Calculated properties

## gaseous InEt2(hmds), name: (bis(trimethylsilyl)amido)diethylindium (INCA-1)
G0W0@ωB97X-D3(BJ)//ωB97X-D3(BJ) results
remark: not checked against measurements
binding energy of occupied level 26 counted down from the HOMO, degenerate levels counted once: 24.6 eV